extra H atom at an interstitial site near the amorphous Al2O3/amorphous Si3N4 interface, 4.0 Å into the amorphous Si3N4 from interface 2, bonded to 1 N at charge +1, bonded to 1 N at charge -1 by HSE06 hybrid DFT (remark: one site in one model; one charge is only metastable; the H stays a proton, with its electrons on the stack's own atoms; this method missed its lab check; includes rebonding) => mass-weighted displacement ΔQ between charge states +1 and 0 10.8 amu^½ Å
amorphous In-Ga-Zn-O (In:Ga:Zn = 2:3:1), O atom (bonded to 1 In and 2 Ga at 1.88 to 2.23 Å), defect-free, quenched sample 8 by r2SCAN meta-GGA (remark: such values missed their lab check; a learned potential made the glass) => ¹⁷O C_Q 4.84 MHz, η_Q 0.28
CHCHC on O/Ru(0001) at an O precoverage of 9.8 atoms/nm², 1.02 nm² cell by RPBE//rev-vdW-DF2 (remark: the same calculation in rev-vdW-DF2 missed its lab check on clean surfaces) => formation energy relative to CH4(g) and H2(g) 5.12 eV, ΔE_ads relative to the clean surface (positive = weaker adsorption) 1.43 eV
an O vacancy near the interface of amorphous La2O3 on amorphous HfO2, 2.3 Å into the amorphous La2O3 from interface 1, at a site bonded to 4 La by HSE06 hybrid DFT (remark: one site in one model) => net magnetic moment (spin only) in charge state +1 1 μ_B, minimum lanthanum–lanthanum separation across the vacancy in the +1 charge state 3.62 angstrom, largest atomic Hirshfeld spin population, on La, charge state +1 0.19 μ_B
oxygen vacancy near the a-Al2O3/β-Ga2O3(-201) interface, 3.1 Å into the β-Ga2O3 from interface 2, total charge +1, reaction: H in the O vacancy → the vacancy + H on a nearby anion by r2SCAN meta-GGA (remark: one path at one site in one model; only H's modes are counted; not checked against measurements) => ZPE correction to E_a,fwd with ordinary hydrogen (protium) -0.047 eV, ZPE correction to the forward barrier (D) -0.034 eV, zero-point contribution to the barrier of the back reaction with hydrogen -0.171 eV, ZPVE correction to the reverse reaction barrier with D -0.121 eV, change in reaction energy due to zero-point energy, for hydrogen 0.123 eV, ZPE(final state) − ZPE(initial state), D isotope 0.087 eV
amorphous In-Ga-Zn-O (In:Ga:Zn = 5:1:6), O atom (bonded to 4 Zn; 2.90 Å from the defect) at an O vacancy with one H 2.1 Å away (charge -1; as H on metal; the missing O was bonded to 2 In and 2 Zn; the metals nearest to the vacant site are In at 1.4 Å, Zn at 2.2 Å, Zn at 2.6 Å, Zn at 2.7 Å and In at 2.7 Å) by LAK on r²SCAN geometries (remark: such values missed their lab check; a learned potential made the glass; the structure isn't a minimum in HSE06; it may ionize in a larger cell; metals trap two of the electrons, and in HSE06 such forms are almost never as stable as charge +1) => ¹⁷O C_Q 3.27 MHz
a-Si2N2O with coverages of 1.7 nm⁻² for NH2, 3.4 nm⁻² for OH and 3.4 nm⁻² for NH, etch step (*O)2Si(OH)2 + H2O(g) → (*O)Si(OH)3 + *OH (H2O breaking the Si-O back bond; once the site has reacted with 1 H2O), at the Si that starts bonded to O at 1.60, O at 1.63, O at 1.63 and O at 1.63 Å, whose 1.60 Å bond breaks, 1.18 nm² cell by rev-vdW-DF2//r²SCAN+rVV10 (remark: not checked against measurements; its edge-sharing tetrahedra may be unusually reactive; one patch of a glass that a learned potential made; one site of one small amorphous model; the surface is metastable, as it has a lower form) => energy of reaction (infinitely separated reactants to product) -0.75 eV
single H substituting for one O in amorphous Ga–Sn oxide of composition Ga:Sn = 1:1 by r2SCAN meta-GGA (remark: a learned potential made the glass; not checked against measurements) => site-to-site standard deviation of the minimum single-hop barrier from metal-bound H to a hydroxyl, q = +1 0.15 eV
amorphous In-Ga-Zn-O (In:Ga:Zn = 1:3:2), Zn atom (bonded to 4 O; 3.55 Å from the defect) at an O vacancy holding one H (charge +1; as H on metal; the missing O was bonded to 3 Ga; nearest metals Ga at 1.8 Å, Ga at 1.8 Å, Ga at 3.3 Å, Ga at 3.4 Å and Ga at 3.4 Å) by r2SCAN meta-GGA (remark: not checked against measurements; a learned potential made the glass; without the cell's charged background, about 0.2 eV higher per unit of positive charge; with the core hole its sign may differ) => initial-state zinc 1s core-electron binding energy minus its mean value in the film without defects -0.43 eV, initial-state zinc 1s core-electron binding energy minus that of the same atom without the defect -0.01 eV
ZB GaAs, N_i, charge +1, Cs symmetry by RPBE at r²SCAN's lattice (remark: the structure may be metastable in r2SCAN) => N–Ga bond length at the defect (64-site supercell, single k-point) 1.880 angstrom
amorphous In-Zn mixed oxide with a molar In-to-Zn ratio of 5:1, O atom (bonded to 4 In at 2.14 to 2.30 Å), defect-free, quenched sample 6 by HSE06 on r²SCAN geometries (remark: such values missed their lab check; a learned potential made the glass) => ¹⁷O C_Q 1.50 MHz
rhombohedral BaTiO3, Ag_i by HSE06 hybrid DFT (remark: a lower state may be missing; this method missed its lab check on levels) => zero-phonon transition energy for electron capture by the q = +2 defect 2.23 eV, structural relaxation energy after a defect of charge +2 captures an electron 1.20 eV, ⟨ħω⟩ (e⁻ capture, initial q = +2) 68 meV, HR factor S, lower limit (e⁻ capture, charge state +2) 17.7, classical barrier height E_b for radiationless electron capture at defect charge +2 0.22 eV, vertical emission energy for radiative electron capture by the +2 state 1.03 eV
gaseous Ge(O)H, name: hydridooxogermanium by binary-encounter-Bethe (BEB) theory on G0W0 levels//ωB97X-D3(BJ) (remark: not checked against measurements) => total electron-impact ionization cross section at 10 eV 0.00767 Å², total electron-impact ionization cross section at 12 eV 0.250 Å², total electron-impact ionization cross section at 15 eV 1.05 Å², total electron-impact ionization cross section at 20 eV 2.34 Å², total electron-impact ionization cross section at 30 eV 4.06 Å², total electron-impact ionization cross section at 50 eV 5.38 Å²
CH3OH adsorbed on the Mo(110) surface precovered with 1.7 × 10^14 C6H6/cm², 1.75 nm² cell by r²SCAN+rVV10//rev-vdW-DF2 (remark: the same calculation in rev-vdW-DF2 missed its lab check on clean surfaces; the clean surface's cell may differ in width) => ΔE_ads relative to the clean surface (positive = weaker adsorption) 0.11 eV
reaction Rh(C2H4)2(Cp)* → Rh(C2H4)(Cp)* + C2H4* on Rh(211) precovered with 1.7 (Cp) per nm², 1.78 nm² cell by harmonic transition-state theory on r²SCAN+rVV10//rev-vdW-DF2 (remark: the same calculation in rev-vdW-DF2 missed its lab check on clean surfaces' barriers; the layer rearranges into a higher form than its reference, and a lower one may exist; an adsorbate's ring lies on the surface, and has nearly left its metal; an adsorbed state may be short-lived; the search may have missed a lower arrangement of the layer; the slab's lower magnetic state isn't used; may be too fast, as any rise to the separated fragments isn't counted) => log10 of the rate constant of the forward reaction in s⁻¹ at 200 °C 12.6, log10 of the rate constant of the forward reaction in s⁻¹ at 300 °C 12.6, log10 of the rate constant of the forward reaction in s⁻¹ at 400 °C 12.6
amorphous Ga-Zn oxide (Ga:Zn = 1:2), Zn atom (bonded to 5 O; to 4 O without the defect; 2.44 Å from the defect) at interstitial H (charge -1; as a hydroxyl; nearest metals Zn at 2.2 Å, Zn at 2.4 Å, Zn at 2.5 Å, Zn at 2.6 Å and Zn at 2.7 Å) by LAK on r²SCAN geometries (remark: such values missed their lab check; a learned potential made the glass; metals trap two of the electrons, and in HSE06 such forms are almost never as stable as charge +1; includes a lasting rearrangement of the glass) => ⁶⁷Zn quadrupolar coupling constant C_Q 11.3 MHz